Zn-Zr co-doped wurtzite GaN with 8.33% Zn and 8.33% Zr on the cation sites, (0001) film, biaxial strain ε = +2%, one quasi-random cation arrangement in a Ga$_{40}$Zn$_4$Zr$_4$N$_{48}$ cell
functional: GGA-PBEsol
remark: not checked against measurements
static permittivity perpendicular to c (at fixed strain): 11.71
static permittivity along c (at fixed strain): 14.77

post-reactive complex in the gas-phase reaction of RuClF₄ with HCl to give RuCl₂F₃ and HF, quartet spin state
functional: ωB97X-D3(BJ)
entropy at 298 K and 1 bar relative to the separated reactants: -125.5 J/(mol K)
total Hirshfeld charge on the first reactant's atoms: -0.12 e
net spin population on the first reactant's atoms: 2.76

amorphous multicomponent oxide with In, Ga and Zn cations in a mole ratio of 3:1:1, O atom (neighbours In at 2.12 Å (which has 5 O), In at 2.15 Å (5 O), In at 2.18 Å (6 O), In at 2.36 Å (6 O)), quenched structure 5, no defects, broadening of 1 eV, energy axis shifted so the ZnO peak matches experiment
functional: r²SCAN with a full core hole
remark: such values missed their lab check; a learned potential made the glass
onset of the O K-edge absorption (where the cross-section reaches 0.25 Mb): 531.54 eV
centroid of the O K-edge absorption (over 528 to 548 eV): 538.33 eV
peak energy of the O K-edge absorption (1st of 3 peaks): 533.0 eV
peak energy of the O K-edge absorption (2nd of 3 peaks): 539.7 eV
peak energy of the O K-edge absorption (3rd of 3 peaks): 546.5 eV

cubic Y2O3 (space group Ia-3), Hf on Y's site next to N on O's site, in its lowest form at each charge
functional: HSE06 hybrid DFT
remark: the supercell may bias an open shell's anisotropy; its two charges lie on unlike sites or axes; not checked against measurements
transition level above the valence band top at a hydrostatic volume change of -1.5% (+1/0): 2.039 eV
transition level above the valence band top at a hydrostatic volume change of +1.5% (+1/0): 2.057 eV
transition level above the valence band top at -2% biaxial strain in the (001) plane in the most favourable orientation (+1/0): 2.022 eV
transition level above the valence band top at +2% biaxial strain in the (001) plane in the most favourable orientation (+1/0): 1.995 eV
transition level above the valence band top at -1% strain under uniaxial stress along [110] in the most favourable orientation (+1/0): 2.040 eV
transition level above the valence band top at +1% strain under uniaxial stress along [110] in the most favourable orientation (+1/0): 2.035 eV

F-terminated m-HfO$_2$($\bar{1}$11) (18.3 F nm⁻²), surface Hf atom (bonded to 3 O and 4 F, and to As of the adsorbate; 2.1 Å below the adsorbate-free surface's top heavy atom) beside intact adsorbed AsH3, adsorption density 0.76 nm⁻²
functional: HSE06 ΔSCF on r²SCAN+rVV10 geometries
remark: its lab check passed, but had no case like this; the surface is metastable, as it has a lower form; a bond of the surface opens; less sure for a transition metal in a compound
core-level Hf 4f7/2 binding-energy shift (relative to the substrate's own line): 0.90 eV

rhombohedral LiNbO$_3$ (space group R3c), substitutional Sn impurity at the Nb site
functional: r2SCAN meta-GGA
unpaired electrons (charge +2): 1
unpaired electrons (charge +1): 0.0
local moment on the Sn atom (charge +2, in its PAW sphere): -0.01 μB

Si(100)-2×1 slab with one NH$_2$ on every dimer atom on one side of the row and one H on every dimer atom on the other, reaction N-H* + ZrCp(NMe2)3 → N-Zr(C5H5)(NMe2)2* + HNMe2 (first ligand exchange), cell area 1.18 nm²
functional: r²SCAN+rVV10
remark: not checked against measurements
adsorption energy before reaction (negative if bound): -0.76 eV
reaction energy (from the separated reactants to the separated products): -0.65 eV
reaction energy (from the separated reactants to the adsorbed products, before desorption): -0.93 eV
desorption energy of the gaseous product: 0.28 eV

amorphous gallium-zinc oxide (1:1 Ga:Zn), O atom (bonded to 2 Ga and 1 Zn; 3.21 Å from the defect) at an O vacancy holding one H (charge +1; as H on metal; the missing O was bonded to 1 Ga and 2 Zn; nearest metals Zn at 1.6 Å, Zn at 1.9 Å, Ga at 2.8 Å, Ga at 3.2 Å and Ga at 3.4 Å)
functional: r2SCAN meta-GGA
remark: such values missed their lab check; a learned potential made the glass; includes a lasting rearrangement of the glass
quadrupole coupling C_Q of ¹⁷O: 4.94 MHz
field-gradient asymmetry η: 0.36